Calculations on interstitial B in the W(100) subsurface (1.2 × 10¹⁴ B atoms/cm², most stable position in the 2.15–4.3 Å depth range) with rev-vdW-DF2 yield a largest displacement of a host atom of 0.55 Å and a strain energy of the host lattice of 2.16 eV.
Calculations on a vacancy on the O sublattice adjacent to an Al dopant on a Si site in zircon-type HfSiO4 (defect charge of +1) with r2SCAN meta-GGA (remark: such values missed their lab check) yield an initial-state O 1s binding-energy shift from the perfect crystal (mean over 2 atoms 3.8 Å from the defect's centre) of 0.38 eV, an initial-state Si 2p binding-energy shift from the perfect crystal (one atom 4.0 Å from the defect's centre) of 0.42 eV, an initial-state Si 2p binding-energy shift from the perfect crystal (one atom 5.1 Å from the defect's centre) of 0.54 eV, an initial-state O 1s binding-energy shift from the perfect crystal (one atom 5.3 Å from the defect's centre) of 0.73 eV and an initial-state O 1s binding-energy shift from the perfect crystal (one atom 5.5 Å from the defect's centre) of 0.62 eV.
Calculations on an O vacancy holding one H (charge 0; with one electron trapped on metals) in amorphous InGaZnO4 with HSE06 on r2SCAN geometries (remark: not checked against measurements; a learned potential made the glass; such forms are almost never the stable ones; most sites may ionize in a larger cell; some sites aren't minima in HSE06; some sites ionize in HSE06; some sites have a separate and much higher structure than the next lower charge's) yield a standard deviation of the whole ESR pattern from In, Ga and H hyperfine splittings (mean over 34 sites) of 339.9 mT, a standard deviation of the whole ESR pattern from In, Ga and H hyperfine splittings (lowest of 34 sites) of 10.2 mT, a standard deviation of the whole ESR pattern from In, Ga and H hyperfine splittings (highest of 34 sites) of 818.8 mT and a scatter (1σ) of the standard deviation of the whole ESR pattern from In, Ga and H hyperfine splittings (over 34 sites) of 252.9 mT.
With PBEsol on HSE06 geometries, we obtain for Ag on Zn's site next to Na on Zn's site in wurtzite ZnO [P63mc] (charge 0, spin 1, about Cs symmetry) a net spin on all the Ag atoms of 0.50 electrons, a net spin on all the Na atoms of 0.00 electrons, a net spin on all the O atoms of 1.31 electrons and a net spin on all the Zn atoms of 0.19 electrons.
With collision-limit rate theory on PBE0-D3(BJ)//ωB97X-D3(BJ), we obtain for the homogeneous gas-phase protolytic reaction between AlH2F and H2 producing AlH3 and HF (remark: the same calculation in ωB97M-V missed its lab check on rates; no saddle was found, and the real rate may be far lower) a log10 of an upper bound on the rate constant in cm³ molecule⁻¹ s⁻¹ (100 °C, high-pressure limit) of -32.4, a log10 of an upper bound on the rate constant in cm³ molecule⁻¹ s⁻¹ (200 °C, high-pressure limit) of -27.3, a log10 of an upper bound on the rate constant in cm³ molecule⁻¹ s⁻¹ (300 °C, high-pressure limit) of -24.1 and a log10 of an upper bound on the rate constant in cm³ molecule⁻¹ s⁻¹ (400 °C, high-pressure limit) of -21.8.
With ωB97X-D3(BJ), we obtain for the gas-phase addition CrO2Cl2 + BCl3 → CrO(BCl2O)Cl3 a reaction entropy at 298 K and 1 bar of -156.2 J/(mol K) and a zero-point contribution to the reaction enthalpy of 2.6 kJ/mol.
Calculations on the etch step *NbO + *F → NbOF(g) (the Nb is an adatom, and takes F from the terrace) on Nb(110) with a terrace F density of 0.8 per nm² (1.23 nm² supercell) with r2SCAN+rVV10 yield a Nb-F distance at the transition state (a bond that the reaction forms) of 3.06 Å and a lower bound on the transition state's imaginary frequency of 128 cm-1.
Calculations on Ir on N's site in Ti2CN [I41/amd] (an ordered alloy) with PBEsol on r2SCAN geometries (remark: not checked against measurements) yield a solution energy (against bulk Ir and N2) of 8.11 eV.
With RPBE//rev-vdW-DF2, we obtain for the reaction Ru(C6H6)(tmm)* → Ru(tmm)* + C6H6* on Ru(0001) precovered with 3.1 tmm per nm² (1.59 nm² cell, tmm: trimethylenemethane) (remark: no saddle, and the path may rise further; the reactant is unbound in this method, so this means little) an energy of the proposed path's top above the adsorbed reactant of 6.13 eV.
Calculations on Cu on Zr's site in monoclinic ZrO2 [P21/c] (charge -1, atom: O with 3 Zr at 2.04 to 2.18 Å, 3.1 Å from the defect) with r2SCAN ΔSCF (remark: such values missed their lab check; the ground state's spin is unsure) yield a core-level O 1s binding-energy shift (relative to the same site in the perfect crystal) of -0.91 eV, a core-level O 1s binding-energy shift (relative to the mean over O's sites in the perfect crystal) of -0.69 eV, an initial-state part of the O 1s shift (relative to the same site in the perfect crystal) of -0.84 eV and a final-state (screening) part of the O 1s shift (relative to the same site in the perfect crystal) of -0.07 eV.
With HSE06 on r2SCAN geometries, we obtain for an O atom (bonded to 2 In and 2 Zn; 3.88 Å from the defect) at an O vacancy with one H 4.0 Å away (charge -1; as H on metal; the missing O was bonded to 4 Zn; the metals nearest to the vacant site are In at 1.9 Å, Zn at 2.0 Å, Zn at 2.0 Å, Zn at 2.0 Å and In at 3.2 Å) in amorphous oxide of In and Zn in the atomic ratio 1:5 (remark: such values missed their lab check; a learned potential made the glass; it may ionize in a larger cell; metals trap two of the electrons, and in HSE06 such forms are almost never as stable as charge +1) a quadrupole coupling C_Q of ¹⁷O of -2.02 MHz.
With PBEsol ΔSCF on r2SCAN geometries, we obtain for Te on As's site in zinc-blende AlAs [F-43m] (charge +1, atom: As with 4 Al at 2.43 to 2.46 Å, 4.1 Å from the defect) (remark: such values missed their lab check; one k-point can split like atoms by about 0.3 eV) a core-level As 3d binding-energy shift (relative to the perfect crystal) of 0.33 eV.
With HSE06 hybrid DFT, we obtain for V_O + 2 F near the a-La2O3/a-SiO2 interface (0.5 Å into the a-La2O3 from interface 1) (remark: one site in one model) a net spin moment (charge state -2) of 0.00 μB.
Calculations on SF4 on clean monoclinic HfO2(-111) (coverage 0.76 per nm², reacted: split into SF3 (on Hf and O) and F (on Hf), 1 S-F bond opened) with r2SCAN+rVV10 (remark: not checked against measurements; other products may be lower) yield a reactive adsorption energy from the gas (negative if exothermic) of -3.08 eV.
With HSE06 on r2SCAN geometries, we obtain for a Ga atom (with a share of the trapped electrons; neighbours O at 1.86, 1.87 and 1.91 Å; nearest metal In at 2.60 Å; 4.75 Å from the defect) at interstitial H (charge -1; as a hydroxyl; nearest metals In at 2.4 Å, Ga at 2.6 Å, In at 2.8 Å, Ga at 3.1 Å and Ga at 3.3 Å) in amorphous oxide of In and Ga in the atomic ratio 1:1 (remark: such values missed their lab check; a learned potential made the glass; metals trap two of the electrons, and in HSE06 such forms are almost never as stable as charge +1) a quadrupole coupling C_Q of ⁷¹Ga of -9.0 MHz and a field-gradient asymmetry η of 0.55.
Calculations on the Σ7 (321)[-111] symmetric tilt grain boundary in bcc Mo (tension ⊥ GB, T = 0 K, fixed lateral cell, 30-site bicrystal, min. width 2.7 Å, GB–GB distance 13 Å, E_cut 450 eV, ε vs. clean bicrystal length, tension > 0) with DFT (PBEsol) (remark: not fully relaxed) yield a normal stress (at 18% strain) of 15.4 GPa.